First-principles data

Compound & Symmetry & System & Theory & Remark & Largest shift of a host atom [Å] \\
\hline
ZrWN2 & P-6m2 & neutral W interstitial, 32-atom cell & r2SCAN & - & 1.227 \\
K2NiBr5 & I4mm & neutral H interstitial, 32-atom cell & PBEsol & - & 0.311 \\
monoclinic MnAlB & C2/m, monoclinic & neutral H interstitial defect, supercell of 36 atoms & r2SCAN & - & 0.090 \\
tetragonal In₅Ga₃Te₈ & I4/mmm, tetragonal & neutral H interstitial defect, supercell of 32 atoms & r2SCAN & - & 0.665 \\
TaC & P63/mmc & neutral C interstitial, 36-atom cell & r2SCAN & - & 0.206 \\
ScGa3Al2N6 & P-4m2 & neutral O interstitial, 48-atom cell & HSE06 & - & 0.785 \\
trigonal RbKSn₂Bi₂ & P3m1, trigonal & neutral interstitial K, supercell of 24 atoms & r2SCAN & - & 0.363 \\
tetragonal Y₂Ni₄CuAs₃ & P4̄m2, tetragonal & neutral interstitial Y, supercell of 30 atoms & r2SCAN & - & 2.552 \\
tetragonal Nb₅Ga₂Sb & I4/mcm, tetragonal & neutral interstitial Nb, supercell of 32 atoms & r2SCAN & - & 0.775 \\
MoNi14Ga & P4/mmm & neutral H interstitial, 32-atom cell & r2SCAN & - & 0.036 \\
monoclinic MgZnSn₃O₈ & Cm, monoclinic & neutral interstitial Sn, supercell of 26 atoms & HSE06 & - & 1.813 \\
orthorhombic Hf₂N & Pnnm, orthorhombic & neutral interstitial N, supercell of 24 atoms & r2SCAN & - & 0.106 \\
A15 Mo3Ge & Pm-3n & neutral C interstitial, 32-atom cell & PBEsol & - & 0.527 \\
CsKAgSb & Ama2 & neutral Cu interstitial, 32-atom cell & PBEsol & - & 1.027 \\
double perovskite Ba2MoNiO6 & Fm-3m & neutral Li interstitial, 40-atom cell & r2SCAN & not the ground state & 0.321 \\
Cs2AuBr7 & I4/mmm & neutral Br interstitial, 30-atom cell & r2SCAN & - & 0.728 \\
triclinic KAuHgS₂ & P1̄, triclinic & neutral Ar interstitial defect, supercell of 30 atoms & PBEsol & - & 1.192 \\
monoclinic Hf₂Se₃Te & Cm, monoclinic & neutral Cu interstitial defect, supercell of 36 atoms & r2SCAN+D3(BJ) & - & 0.158 \\
cubic TiSiO₄ & F4̄3m, cubic & neutral Li interstitial defect, supercell of 24 atoms & r2SCAN & - & 0.061 \\
monoclinic Sr₂InAs₂ & Cc, monoclinic & neutral H interstitial defect, supercell of 30 atoms & r2SCAN & - & 1.276 \\
triclinic FePO₄ & P1̄, triclinic & neutral Li interstitial defect, supercell of 36 atoms & r2SCAN & - & 0.212 \\
tetragonal PdNiZn₅ & P4/mmm, tetragonal & neutral interstitial Zn, supercell of 28 atoms & r2SCAN & - & 0.174 \\
tetragonal Mg₂LaSi₂ & P4/mmm, tetragonal & neutral interstitial Si, supercell of 40 atoms & r2SCAN & - & 0.814 \\
hexagonal CaCu₂Ge & P6₃/mmc, hexagonal & neutral B interstitial defect, supercell of 32 atoms & r2SCAN & - & 1.021 \\
monoclinic Zr₅N₅O₂ & C2/m, monoclinic & neutral interstitial N, supercell of 36 atoms & r2SCAN & - & 0.350 \\
La3CdAlS7 & P63 & neutral S vacancy (site 3 of 3), 24-atom cell & HSE06 & - & 0.362 \\
triclinic Ba₂SrAl₂As₄ & P1̄, triclinic & neutral As vacancy (7-fold site), supercell of 36 atoms & r2SCAN & - & 0.209 \\
tetragonal Mg₃Si₂ & P4/mbm, tetragonal & neutral interstitial Mg, supercell of 40 atoms & r2SCAN & - & 0.747 \\
AgAl5 & P3m1 & neutral Al interstitial, 48-atom cell & r2SCAN & doubtful: the cell, or its vacuum, may be too small for this result & 1.843 \\
Ru5Co & R32 & neutral O interstitial, 24-atom cell & PBEsol & - & 0.328 \\
trigonal LiRaFeF₆ & P312, trigonal & neutral Cu interstitial defect, supercell of 27 atoms & r2SCAN & - & 0.187 \\
Al2SnWO8 & Cm & neutral Al interstitial, 36-atom cell & PBEsol & - & 2.598 \\